DFT results

Calculations on RbUO3 (Pm-3m) with LDA+U yield a total magnetic moment per atom of 0.2 μ_B/atom.
With r2SCAN+D3(BJ), we obtain for Te2Se (#186) (+1.5% uniaxial strain along [0001]) an electron effective mass m* of 0.12 m_e.